4H-SiC, Sr_C, on the 2a site with 4 Si neighbours at a mean 1.89 Å; DD-RSH-CAM; distance between Sr and its nearest neighbor Si in the +5 charge state 2.60 Å; off-center distance of the Sr dopant, charge state +5 0.39 Å; distance between Sr and its nearest neighbor Si in the +4 charge state 2.54 Å; off-center distance of the Sr dopant, charge state +4 0.91 Å; distance between Sr and its nearest neighbor Si in the +3 charge state 2.54 Å; off-center distance of the Sr dopant, charge state +3 0.92 Å